Calculated properties

[HSE06+rVV10 on r2SCAN+rVV10 geometries] one W adatom on unsupported graphene with a tri-vacancy (remark: not checked against measurements; may not be converged; leaving the opening costs more): out-of-plane migration barrier through the layer from the landing site = 0.24 eV
[r2SCAN+rVV10] isolated Zn atom on a suspended pristine 1T-HfS₂ monolayer (remark: not checked against measurements; may not be converged): out-of-plane migration barrier through the layer from the landing site = 3.42 eV
[rev-vdW-DF2 on r2SCAN+rVV10 geometries] single Ag adatom on a free-standing pristine GaS monolayer (remark: not checked against measurements): out-of-plane migration barrier through the layer from the landing site = 1.35 eV
[r2SCAN+rVV10] one Ag atom on free-standing monolayer h-BN with a single B vacancy, at 6% biaxial tension (remark: not checked against measurements; leaving the opening costs more): out-of-plane migration barrier through the layer from the landing site = 0.64 eV
[RPBE on r2SCAN+rVV10 geometries] isolated Al atom on a suspended pristine 1T-PtS₂ monolayer (remark: not checked against measurements; a trap on the path costs more to leave): out-of-plane migration barrier through the layer from the landing site = 0.09 eV
[r2SCAN+rVV10] one Ta atom on free-standing monolayer 1H-MoS2 with a vacancy of one Mo and three of its S neighbours (cut from the upper face) (remark: not checked against measurements; the atom falls into the opening, which then holds it; a hop in from further out wasn't calculated; leaving the opening costs more): through-layer migration barrier for an atom landing on the upper face, relative to its landing site = 0.00 eV, Ea for penetration of the sheet from below, from the landing site = 0.00 eV
[RPBE on r2SCAN+rVV10 geometries] one Bi atom on free-standing pristine monolayer 1T-SnS2 (remark: not checked against measurements): out-of-plane migration barrier through the layer from the landing site = 2.68 eV, energy barrier for passing through the monolayer from its lowest-energy site = 3.25 eV
[HSE06+rVV10 on r2SCAN+rVV10 geometries] single Ru atom on a freestanding h-BN sheet, one layer thick, with a divacancy (remark: not checked against measurements; the saddle is unconfirmed; assumes that the spin changes freely; leaving the opening costs more): out-of-plane migration barrier through the layer from the landing site = 0.96 eV
[rev-vdW-DF2 on r2SCAN+rVV10 geometries] single boron atom on a perfect, unsupported monolayer of hexagonal BN (remark: r2SCAN+rVV10 missed the one such barrier measured; bonds of the sheet break open; the atom probably desorbs more easily than it passes; changing places with one of the sheet's atoms may be far easier; partly strain, at r2SCAN+rVV10's lattice constant): sheet-crossing barrier Eb referenced to the landing site = 1.73 eV
[r2SCAN+rVV10] single Fe atom on S-deficient freestanding monolayer 1T-SnS₂, with a closest pair of S atoms removed from the top and bottom surfaces (remark: not checked against measurements; assumes that the spin changes freely): out-of-plane migration barrier through the layer from the landing site = 1.53 eV
[rev-vdW-DF2 on r2SCAN+rVV10 geometries] V/1H-WS₂ free-standing monolayer with one S2 double vacancy, both S atoms of a column removed (one V atom) (remark: not checked against measurements): out-of-plane migration barrier through the layer from the landing site = 2.96 eV
[rev-vdW-DF2 on r2SCAN+rVV10 geometries] one Au atom on free-standing single-layer 1H-MoS₂ with a lone substitutional Nb on one Mo position (remark: not checked against measurements): out-of-plane migration barrier through the layer from the landing site = 6.13 eV